DFT results

r²SCAN+U gives Sr2La2MgMnO8 (C2/m) an electron mass parallel to the b-axis of 0.24 m_e and an electron mass parallel to the a-axis of 42 m_e.

r2SCAN meta-GGA predicts that the iron zinc gallium carbide Fe4ZnGaC2 (P-6m2) has a nearest-neighbour Fe–C distance of 1.90 angstrom, a nearest-neighbour Fe–Ga distance of 2.58 angstrom and a nearest-neighbour Fe–Zn distance of 2.64 angstrom.

r2SCAN meta-GGA predicts that the hafnium nickel phosphide HfNiP2 (P4/nmm) has a hyperbolic bandwidth of 0.00 eV and an average imaginary part of the interband relative permittivity (800–2500 nm) of 43.

r²SCAN+rVV10 predicts that La4Ni3Bi8 (P-4m2) has an average volume per atom of 27.4 Å³ per atom.